Calculated properties

DFT (PBE) gives the $\mathrm{Se_{Te}}$ defect (site 1 of 3) in a sheet of BiSb$_{3}$S$_{3}$Te$_{3}$ (1 in 6) (remark: doubtful) an electron affinity of 4.20 eV.

DFT (PBE) predicts that the (001) surface plane of rock-salt rubidium bromide in Fm$\bar{3}$m (13.6 Å film) has an electron affinity of 1.65 eV.

DFT (PBEsol) gives the (010) surface plane of In$_{2}$Ga$_{2}$AlP$_{5}$ in Imm2 (7.9 Å film) an electron affinity of 4.22 eV.

hybrid DFT (HSE06) gives the neutral $\mathrm{V_{Te}}$ defect (next to 3 Ge and 3 Sc) in a sheet of GeBiScTe$_{4}$ (28-atom cell) (remark: doubtful) an electron affinity of 4.55 eV.

DFT (r2SCAN) gives a 2D slab of Sn$_{3}$PtS$_{2}$Se$_{6}$ (remark: doubtful) an electron affinity of 4.95 eV.

DFT (r2SCAN) predicts that a sheet of CdGeBr6 has an electron affinity of 5.35 eV.

DFT (LDA) gives the (001) surface of wolframite-type ScTaO4 in P2/c (10.3 Å film) an electron affinity of 3.88 eV.

In the lab, MgO (Fm-3m) shows an electron affinity of 1 eV. HSEsol gives the (110) surface plane of magnesium oxide (11.9 Å film) an electron affinity of 2.02 eV.